DFT results

Calculations on orthorhombic Ru8GaGe2 in Immm with PBEsol yield a bulk modulus of 264 GPa.

With r2SCAN, we obtain for tetragonal TiNi5Cu2 in I4/mmm (+1.6% biaxial strain parallel to (001)) a lattice constant a of 3.654 Å, a lattice constant c of 13.47 Å, a density of 8.652 g/cm³, a mean distance to the nearest neighbour of 2.476 Å, a shortest distance from Ti to its first shell of neighbours of 2.497 Å and a longest distance from Ti to its first shell of neighbours of 2.584 Å.

Calculations on trigonal ZrS2O6 in P-3m1 with optPBE-vdW yield a volume of 15 Å³/atom.

Calculations on orthorhombic Nb15Co in Cmmm (under uniaxial strain of -1.6% in the [010] direction) with PBEsol yield a density of states within about 0.4 eV of the Fermi level of 1.173 states/eV per atom, an energy relative to the unstrained cell of 1.382 meV/atom and a uniaxial stress, positive in tension of -1.461 GPa.